DFT results

alpha-LiBi, r²SCAN geometry by r2SCAN meta-GGA → mean Fermi velocity 15.5 ×10⁵ m/s
TaC (space group Fm-3m), Cu migration by the vacancy mechanism, on C's site, paired with a vacancy of C by RPBE on r2SCAN geometries (remark: not checked against measurements) → solute-vacancy binding energy (positive if they attract) 0.08 eV
SiMe3(NEt2) adsorbed on amorphous SiO2 with 4.1 F per nm², non-dissociative adsorption, θ = 0.69 nm⁻² by r2SCAN+rVV10 (remark: one small patch, and a learned potential made the glass; the surface is metastable, as it has a lower form) → deformation energy of the surface 0.01 eV, deformation energy of the adsorbate 0.07 eV, interaction energy of the deformed adsorbate and surface -0.73 eV, nonlocal dispersion term of the adsorption energy -0.55 eV
78° asymmetric boundary joining the (-7 -4 5) and (-8 -1 -5) faces of two theta-CuAl2 grains by r2SCAN meta-GGA (remark: not checked against measurements; sensitive to the k-points) → grain boundary energy 0.5 J/m²
H interstitial in amorphous In-Ga-O (In:Ga = 1:2), site mean by DD-PBE0 (remark: a learned potential made the glass; not checked against measurements; in r2SCAN it would probably ionise first at some sites; a larger cell would probably lower r2SCAN's barrier at most sites) → lowest single-hop barrier (charge -1, from H on metal to a hydroxyl) 1.33 eV
freestanding (-111)-oriented monoclinic Hf0.5Zr0.5O2 (P21/c) thin film with a thickness of 5 cation layers, Hf/Zr/Hf/Zr plane sequence, bare faces by r2SCAN+rVV10 (remark: this method missed its lab check) → change from the bulk in the spacing between cation layers 1 and 2 (counted from the surface, mean of both faces) 0.5 %, change from the bulk in the spacing between cation layers 2 and 3 (counted from the surface, mean of both faces) 0.2 %
In-Ga-Zn oxide (amorphous, 5:1:6 metal atomic ratio), O atom (bonded to 2 In and 1 Ga; 3.94 Å from the defect) at an O vacancy holding one H (charge -1; as H on metal; the missing O was bonded to 2 In and 2 Zn; nearest metals Zn at 1.8 Å, In at 2.0 Å, Zn at 2.3 Å, In at 2.7 Å and In at 3.7 Å) by HSE06 on r2SCAN geometries (remark: such values missed their lab check; a learned potential made the glass; it may ionize in a larger cell; metals trap two of the electrons, and in HSE06 such forms are almost never as stable as charge +1) → quadrupole coupling C_Q of ¹⁷O 3.58 MHz
SiF3I(ads) → SiF2I(ads) + F(ads) on Si-terminated Mo3Si(110) by harmonic transition-state theory on RPBE//rev-vdW-DF2 (remark: DFT didn't follow the whole path) → log10 of the backward rate constant in s⁻¹ (300 °C, per site at unit coverages) -3.4, log10 of the reaction probability per collision from the gas (300 °C) -14.4